Simulation summary

With r²SCAN+rVV10, we obtain for Sr4ZnN (space group C2/m) an energy of formation of -0.3 eV/atom.

Calculations on MgInSn4 (space group P2_1/c, no. 14) with DFT (r2SCAN) yield a volume of 26 Å³/atom.

With r²SCAN+rVV10 shifted to the HSE06 gap, we obtain for Ba6Bi2PN (space group P2_1/c, no. 14) a calculated onset above band gap of 0.34 eV, an onset of direct absorption at 10 per μm of 2.06 eV, a direct absorption at 589 nm of 12 per μm and an efficiency of an ideal solar cell 0.5 μm thick by direct absorption of 24.6 %.

With DFT (r2SCAN), we obtain for Hf3FeZn2 (space group Cmmm, no. 65) a volume of 17 Å³/atom.

Calculations on Ca7HfN6 (space group Ibam) with hybrid DFT (HSE06) yield a calculated least direct gap of 2.26 eV, a calculated band gap with spin-orbit coupling of 2.07 eV and a calculated least direct gap with spin-orbit coupling of 2.26 eV.

With DFT (r2SCAN), we obtain for LiNpCu2P2 (space group P-3m1, no. 164) a colour CIELAB (L*) of 71, a colour CIELAB (a*) of 0.00, a colour CIELAB (b*) of 1 and a colour CIELAB (C*) of 1.

With DFT (r2SCAN), we obtain for Zr6Cu5Ga (space group Immm, no. 71) a nearest neighbours (Zr–Cu) of 2.79 Å and a nearest neighbours (Zr–Ga) of 2.86 Å.

With r²SCAN+U, we obtain for Cu3MnO6 (space group Cmmm, no. 65) a permittivity at 633 nm (ε1) of 6.6 and a permittivity at 633 nm (ε2) of 11.

With DFT (r2SCAN), we obtain for Y(SH)S (space group P2_1/m, no. 11) an electron mass (at 9° from the normal to the bc plane) of 0.83 m_e, an electron mass (along b) of 1.3 m_e and an electron mass (at 9° from c) of 1.6 m_e.

Calculations on NaInNpCl6 (space group P-31c, no. 163) with r²SCAN+U yield a sizes of spin moments (with spin-orbit coupling, Np) of 2.74 μB and a net spin moment (with spin-orbit coupling) of 2.87 μB per formula unit.

With DFT (r2SCAN), we obtain for Ca2Mn2N3 (space group C2/m, no. 12) an elastic constant (C44) of 40.3 GPa, an elastic constant (C55) of 70.5 GPa, an elastic constant (C66) of 68.7 GPa, an elastic constant (C15) of -7.4 GPa, an elastic constant (C25) of 11.3 GPa and an elastic constant (C35) of 10.7 GPa.

With DFT (r2SCAN), we obtain for NbRh2Al3 (space group P4/mmm, no. 123) a plasma frequency of 4.33 eV, a rms Fermi velocity of 5.06 ×10⁵ m/s, a resistivity times mean free path of 15.2 ×10⁻¹⁶ Ω m², a lowest plasma frequency of 4.02 eV, a highest plasma frequency of 4.48 eV and a resistivity times mean free path along best axis of 13.8 ×10⁻¹⁶ Ω m².